crystal	space group	system	functional	remark	result
amorphous 2:3:1 indium-gallium-zinc oxide	-	O atom (bonded to 1 In and 2 Ga; 2.42 Å from the defect) at interstitial H (charge -1; as H on metal; nearest metals Zn at 1.7 Å, Ga at 2.0 Å, In at 2.2 Å, In at 2.3 Å and Zn at 2.9 Å)	r2SCAN	such values missed their lab check; a learned potential made the glass; usually not the lowest form at this charge	NQCC C_Q for ¹⁷O 4.60 MHz; electric-field-gradient (EFG) asymmetry η 0.22
uncovered (100) face of copper	-	O atom (bonded to O, and to 2 Cu of the surface; one of 2 alike) of intact adsorbed O3, coverage 0.99 × 10¹⁴ cm⁻²	r2SCAN+rVV10	at best metastable, as a reacted form is lower	bonded O–O distance 1.43 Å; d(O–Cu_surf) 1.95 Å; vertical position with respect to the top non-H surface atom prior to adsorption 1.5 Å
amorphous 1:1:4 indium-gallium-zinc oxide	-	O atom (bonded to 1 In and 3 Zn at 2.00 to 2.05 Å), pristine, quenched model 5	LAK on r2SCAN geometries	such values missed their lab check; a learned potential made the glass; the sign means little, as η is near 1	NQCC C_Q for ¹⁷O -3.05 MHz
wurtzite AlN	-	platinum replacing aluminum (PtAl), net charge -1, S = 1 spin state, roughly Cs-symmetric	PBEsol on HSE06 geometries	-	net spin magnetization summed over all Al sites 0.14 electrons; net spin magnetization summed over all N sites 0.86 electrons; net spin magnetization summed over all Pt sites 1.00 electrons
H3PO4-assisted Si(NHSiH3)2F-NHSiH3 + H2O reaction (aqueous Si–N cleavage, silicon nitride cluster model)	-	3 extra explicit H2O, [etchant] = 1 M, associative pathway	ωB97M-V/SMD//B3LYP-D4	this method missed its lab check	ΔG_TS7 relative to the separated reactants, Si-N cleavage, 25 °C 38.8 kJ mol⁻¹
SiH3* on Rh(211) at an acac precoverage of 1.7 nm⁻²	-	1.78 nm² cell, acac: acetylacetonate	RPBE//rev-vdW-DF2	the same calculation in rev-vdW-DF2 missed its lab check on clean surfaces; an adsorbed state may be short-lived; a bond is so stretched that an adsorbate may be little more than its pieces; the clean surface was searched harder than the layer; the clean surface's cell may differ in width	weakening of adsorption relative to the clean surface (positive if weaker) 0.76 eV
amorphous 3:1:1 indium-gallium-zinc oxide	-	In atom (bonded to 5 O; 2.75 Å from the defect) at interstitial H (charge +1; as a hydroxyl; nearest metals Zn at 2.3 Å, Zn at 2.5 Å, In at 2.6 Å, In at 2.8 Å and In at 2.8 Å)	r2SCAN	such values missed their lab check, which had only other elements; a learned potential made the glass; includes a lasting rearrangement of the glass	¹¹⁵In NMR quadrupolar coupling parameter C_Q 161 MHz; electric-field-gradient (EFG) asymmetry η 0.57
AlOs	Pm-3m, cubic	gold diffusion via vacancies, substitutional on the Os site, paired with V_Os	r2SCAN	-	Bader charge on Au at the saddle point -1.60 e; m_Au at the TS 0 μB; defect relaxation volume in the saddle-point configuration 5.6 Å³; shortest Au–Al separation in the transition-state geometry 2.67 Å; shortest Au–Os separation in the transition-state geometry 2.92 Å